{"compound": "MgPd4Zn2Ga", "space_group": "P4/mmm", "system": "neutral Pd vacancy, 32-atom cell", "method": "HSE06", "density of states within about 0.4 eV of the Fermi level [states/eV per atom]": 0.268}